Simulation summary

HSE predicts that cubic Ca1 Cl2 (space group Fm-3m) has a computed VBM–CBM gap of 6.29 eV. As measured, Ca1 Cl2 (Pnnm) has a band gap of 10.5 eV (single crystal, XPS and quantum yield). r²SCAN gives orthorhombic Cu1 Na1 S3 Ti1 (space group Cmcm) a density of 3.53 g/cc, an energy of cohesion of 4.31 eV/atom and a DOS at the Fermi level of 0.059 per eV per atom.